DFT results

transition-state theory on r2SCAN+rVV10 run on isolated Cr adatom on Al(111) at an A step (square microfacet) (remark: this method missed its lab check on barriers) finished: Γ_edge per path for hops along the step foot at 25 °C = 1.4e+06 s⁻¹, Γ_edge per path for hops along the step foot at 100 °C = 2.8e+07 s⁻¹, Γ_edge per path for hops along the step foot at 250 °C = 8.4e+08 s⁻¹, Γ_edge per path for hops along the step foot at 400 °C = 5.6e+09 s⁻¹
transition-state theory on RPBE with PBEsol's prefactor run on isolated Sn adatom on Pd(111) at an A step (square microfacet) (remark: the same calculation in r2SCAN+rVV10 missed its lab check on barriers; the slab's magnetism may be an artefact) finished: Γ_edge per path for hops along the step foot at 25 °C = 2.4e+06 s⁻¹, Γ_edge per path for hops along the step foot at 100 °C = 4e+07 s⁻¹, Γ_edge per path for hops along the step foot at 250 °C = 9.9e+08 s⁻¹, Γ_edge per path for hops along the step foot at 400 °C = 5.8e+09 s⁻¹
transition-state theory on PBEsol with r2SCAN+rVV10's prefactor run on isolated Ag adatom on Ir(111) at an A step (square microfacet) (remark: the same calculation in r2SCAN+rVV10 missed its lab check on barriers) finished: Γ_edge per path for hops along the step foot at 25 °C = 290000 s⁻¹, Γ_edge per path for hops along the step foot at 100 °C = 7.5e+06 s⁻¹, Γ_edge per path for hops along the step foot at 250 °C = 3.1e+08 s⁻¹, Γ_edge per path for hops along the step foot at 400 °C = 2.4e+09 s⁻¹
transition-state theory on PBEsol with r2SCAN+rVV10's prefactor run on lone Os adatom at a B-type step edge on the Os(0001) surface (remark: the same calculation in r2SCAN+rVV10 missed its lab check on barriers) finished: Γ_edge per path for hops along the step foot at 25 °C = 1.6e-06 s⁻¹, Γ_edge per path for hops along the step foot at 100 °C = 0.0060 s⁻¹, Γ_edge per path for hops along the step foot at 250 °C = 70 s⁻¹, Γ_edge per path for hops along the step foot at 400 °C = 12000 s⁻¹
transition-state theory on PBEsol with r2SCAN+rVV10's prefactor run on isolated Ti adatom at the B-type step (triangular microfacet) on Au(111) (remark: the same calculation in r2SCAN+rVV10 missed its lab check on barriers; the adatom is metastable, as it's lower once it enters or rearranges the surface; the prefactor is assumed, and may be tenfold off) finished: Γ_edge per path for hops along the step foot at 25 °C = 5.8e+06 s⁻¹, Γ_edge per path for hops along the step foot at 100 °C = 8.2e+07 s⁻¹, Γ_edge per path for hops along the step foot at 250 °C = 1.7e+09 s⁻¹, Γ_edge per path for hops along the step foot at 400 °C = 9.1e+09 s⁻¹
transition-state theory on PBEsol with r2SCAN+rVV10's prefactor run on isolated Mg adatom on Cu(111) at an A step (square microfacet) (remark: the same calculation in r2SCAN+rVV10 missed its lab check on barriers; only a scale, as the barrier is under 3 kT) finished: Γ_edge per path for hops along the step foot at 400 °C = 2.5e+11 s⁻¹